Calculated properties

Task: estimate the r2SCAN meta-GGA result for CsRb3TlBr5 (P1) (remark: doubtful).
Answer: hole effective mass (harmonic mean over directions) 1.433 m_0

Q: What does DFT (PBEsol) give for ordered MgS0.2Se0.8 (I4/mmm) (-1.5% biaxial strain in the (001) plane)?
A: The volume is 19.2 Å3/atom.

Q: What does MS2 give for BaSrAuAs (F-43m)?
A: The formation energy per atom is -0.93 eV per atom.

Task: estimate the AM05 result for MnPt2 (Immm) (remark: not the ground state).
Answer: net magnetization 1.22 Bohr magnetons per atom